Computed values

compound & symmetry & case & method & mean B–O distance (defect B to 2 O neighbours) [angstrom] & mean F–Be distance (defect F to 2 Be neighbours) [angstrom] & net spin magnetic moment [μ_B] \\
\hline
wurtzite beryllium oxide & P63mc & boron-fluorine pair (B_{Be}–F_{O}), C1 geometry, q = -1 & r²SCAN & 1.546 & 1.587 & 1 \\